Formula	Symmetry	Functional	Remark	Formation energy [eV per atom]
MnCaF6	C2/m, no. 12	r2SCAN+rVV10	doubtful: it relaxed to a cell whose proportions differ from the given one's by over 8%	-3.32
ZnCa4O5	I4, no. 79	r2SCAN+rVV10	-	-2.90
Zn2Cd3MgS6	Cm, no. 8	r2SCAN meta-GGA	-	-0.98
Mo2As2P	Imm2	DFT-LDA	doubtful: it includes the strain energy of another functional's geometry	-0.35